r2SCAN predicts that W replacing Mo (WMo) in Mo1 N4 Nb1 Ti2 (P3̄m1) (1 in every 4 substituted) has a substitution energy E_sub of 0.4 eV.